Task: estimate the RPBE result for orthorhombic Lu2Ir3Si5 (lutetium iridium silicide) in Ibam (remark: −4.30 eV on another face).
Answer: DFT-RPBE adsorption energy of atomic oxygen minus that of OOH -3.82 eV